DFT results

1. OH-covered a-HfO2 (6.7 per nm²), recoil ejection of Hf(OH) from the surface, centre-of-mass kick of 21.96 eV on Hf(OH) along the outward normal, anchored by 5 Hf-O bonds, Hf 3.64 Å under the highest atom, 1.19 nm² cell, 0 K, one trajectory, fragment defined as the kicked atoms plus attached ligands, excluding any that came off: r2SCAN molecular dynamics (remark: may be off, as the trajectory didn't conserve energy well; a learned potential made the glass) force pulling the departing fragment back at t = 259.5 fs -0.10 eV/Å